Simulation summary

Crystal & Space group & Theory & Remark & Result \\
\hline
Ca₂B₅O₉Br & Pnn2, #34 & r2SCAN + SOC & - & valence spin splitting 0.00 meV; conduction spin splitting 0.00 meV \\
ZnPtNb & P6₃/mmc, #194 & r2SCAN & - & reflectance (450 nm) 63 %; reflectance (550 nm) 63 %; reflectance (633 nm) 65 %; reflectance (650 nm) 65 % \\
Tl₂Au₂Cs₂O & C2/m, #12 & r2SCAN & - & states at Fermi level with spin-orbit coupling 0.45 per eV per atom \\
Ir₂LaSb₂ & P4/nmm, #129 & r2SCAN & - & states at Fermi level with spin-orbit coupling 0.59 per eV per atom \\
ordered Sc₂Te₂.₅Se₀.₅ & C2/m, #12 & r2SCAN+rVV10 & - & elastic constant (C44) 27.4 GPa; elastic constant (C55) 20.4 GPa; elastic constant (C66) 26.3 GPa; elastic constant (C15) 1.9 GPa; elastic constant (C25) -1.6 GPa; elastic constant (C35) -2.2 GPa \\
Sr2AgSn2 & C2/m & r2SCAN & - & mean Bader basin volume (Sr) 21.6 Å³; mean Bader basin volume (Ag) 28.4 Å³; mean Bader basin volume (Sn) 40.3 Å³ \\
NbRuGa & P-62m & r2SCAN & - & colour CIELAB (L*) 82; colour CIELAB (a*) -1; colour CIELAB (b*) 3; colour CIELAB (C*) 3 \\
RhCoCsSe₃ & P2₁/m, #11 & r2SCAN+rVV10 & - & electron density of states mass 5.7 m_e; effective density of conduction states at 300 K 3.4e+20 per cm³; distance to the next conduction band of its spin 0.04 eV; hole mass 3.1 m_e; hole density of states mass 4.1 m_e; effective density of valence states at 300 K 2e+20 per cm³ \\
Al₉Zn₂Y₃ & Immm, #71 & r2SCAN & - & field gradient Vzz (Zn) 1.15 ×10²¹ V/m²; field gradient's asymmetry (Zn) 0.29; quadrupole coupling size (Zn) 3.39 MHz; highest NQR line (Zn) 1.00 MHz \\
Ga₃AgTi₂ & Imm2, #44 & r2SCAN & - & nearest neighbours (Ga–Ga) 2.48 Å; nearest neighbours (Ag–Ga) 2.50 Å; nearest neighbours (Ti–Ga) 2.87 Å \\
Al₂CuRh₂CoTi₂ & P-4m2, #115 & r2SCAN & - & net magnetic moment 0.00 μB per atom \\
AlLaO₃ & P-1, #2 & r2SCAN & - & electron density of states mass 0.85 m_e; effective density of conduction states at 300 K 2e+19 per cm³; distance to the next conduction band 0.12 eV; hole mass 9.6 m_e; hole density of states mass 13 m_e; effective density of valence states at 300 K 1.2e+21 per cm³ \\
PtFeV & Cmcm, #63 & r2SCAN & - & nearest neighbours (V–Fe) 2.56 Å; nearest neighbours (Fe–Pt) 2.61 Å \\
AlGa₂Ni₄Sc & R-3m, #166 & r2SCAN & - & bulk modulus 151 GPa \\
C₁₀H₁₁NOS & P-1, #2 & r2SCAN+rVV10 & - & electron mass (at 5° from a) 1.6 m_e; electron mass (at 5° from the normal to the ac plane) 4.0 m_e; electron mass (at 4° from the normal to the ab plane) 38 m_e \\
PaSm₂K₂Se₆ & C2/m, #12 & r2SCAN+rVV10 & 4f levels left out & energy above hull 17 meV/atom; density 5.09 g/cm³; net moment without 4f moments 1 μB per formula unit; formation energy with spin-orbit coupling -1.907 eV/atom \\
colusite-type TiCu₁₃Sb₃S₁₆ & - & r2SCAN & - & energy above hull 8 meV/atom; cohesive energy 3.77 eV/atom; density 4.69 g/cm³; formation energy with spin-orbit coupling -0.429 eV/atom \\
Ta₃O₇F & Cmmm, #65 & r2SCAN & - & elastic constant (C44) 73.1 GPa; elastic constant (C55) 71.8 GPa; elastic constant (C66) 132 GPa \\
CoFe₉Mn₃ & P1, #1 & r2SCAN & - & states at the Fermi level 0.64 per eV per atom \\
Ag₂PtLa & Cmcm, #63 & r2SCAN & - & states at the Fermi level per eV per atom of its element (La 5d) 0.64; states at the Fermi level per eV per atom of its element (La 4f) 0.069; states at the Fermi level per eV per atom of its element (Pt 5d) 0.17; states at the Fermi level per eV per atom of its element (Ag 4d) 0.034 \\
Pu₆PaO₁₂ & R-3, #148 & r2SCAN & - & states at Fermi level with spin-orbit coupling 0.72 per eV per atom \\
VNa₆H₈ & Fm-3m, #225 & r2SCAN & - & gap slope with pressure 39.7 meV/GPa; theoretical gap slope with log volume -1.08 eV; theoretical least direct gap slope with log volume -1.08 eV; log moment slope with log volume 0.02; hydrostatic bulk modulus 27.2 GPa \\
W₂Nb₃Ta₈ & P-1, #2 & r2SCAN & - & formation energy -0.04 eV per atom \\
BiInZr₆ & Amm2, #38 & r2SCAN & - & bulk modulus 99 GPa \\